Simulation summary

boron nitride (BN) (F-43m, cubic), uniaxial [111] strain of -1.5%, laterally clamped by PBEsol → strain energy 4.392 meV per atom, axial stress under uniaxial loading (tensile positive) -15.64 GPa
frankdicksonite (barium fluoride), (110) in-plane biaxial strain of +0.8% by optB88-vdW → strain energy 0.535 meV per atom, average in-plane stress (tensile positive) 0.749 GPa
GaB2P3 (P3m1), +1.6% biaxial strain in the (0001) plane by r2SCAN → strain energy 6.603 meV per atom, average in-plane stress (tensile positive) 4.570 GPa
Ga2AlNP2 (Imm2, orthorhombic), (001) in-plane biaxial strain of -1% by LDA → strain energy 1.839 meV per atom, average in-plane stress (tensile positive) -1.778 GPa
MgPb5SSe5 (P2/m, monoclinic), (001) in-plane biaxial strain of +3% by PET-OMat-S (machine-learned potential) → strain energy 9.792 meV per atom, average in-plane stress (tensile positive) 1.813 GPa
zinc-blende GaN (F-43m), -3% biaxial strain in the (110) plane, other dimensions held by Stillinger-Weber (force field) → strain energy 32.66 meV per atom, average in-plane stress (tensile positive) -16.17 GPa
TeSe2 (C2, monoclinic), uniaxial [010] strain of -3%, laterally clamped by r2SCAN+D3(BJ) → strain energy 2.305 meV per atom, axial stress under uniaxial loading (tensile positive) -0.919 GPa
zinc blende magnesium selenide (F-43m, cubic), (001) in-plane biaxial strain of -0.8% by PBEsol → strain energy 0.450 meV per atom, average in-plane stress (tensile positive) -0.336 GPa